Zr2Ge3 [Pmmn], (001) surface / RPBE (remark: on (001), next to Ge) / RPBE activation energy for H2O dissociation from the gas phase 0.94 eV / E_TS for H2O dissociation in RPBE 0.94 eV / DFT-RPBE energy of side-by-side H2O dissociation products 0.39 eV
ZrZnAl2 [P4/mmm], (111) surface / RPBE (remark: on (111), O next to Zr, H to Al and Zr) / RPBE activation energy for H2O dissociation from the gas phase 0.26 eV / RPBE activation energy for H2O* dissociation 0.68 eV / E_TS for H2O dissociation in RPBE 0.26 eV / DFT-RPBE energy of side-by-side H2O dissociation products -0.92 eV